Formula & Space group & Functional & Mean energy for a set of vacant lattice sites [eV] \\
\hline
Ru2GaAl & Fm-3m & r²SCAN & 1.49 \\
Ca2CuAl2Si3 & P3m1 & GGA-PBEsol & 1.43 \\
Sc2RuAl3 & P63/mmc & r²SCAN & 2.17 \\
VMn3Co4 & Im-3m & r²SCAN & 2.08 \\
Y2NiSi3 & Fmmm & r²SCAN & 2.32 \\
L12 ScIr3 & Pm-3m & r²SCAN & 2.00 \\
ThCoGe & P63/mmc & r²SCAN & 1.66 \\
Co2NiSi6 & P-3m1 & r²SCAN & 1.87 \\
Sc2MgCu2 & P4/mbm & r²SCAN & 1.49 \\
CrFe3Co4 & R-3m & r²SCAN & 2.30 \\
Y2Sc3Si4 & Pnma & DFT-LDA & 2.01 \\
NbWSi & P-62m & r²SCAN & 2.40 \\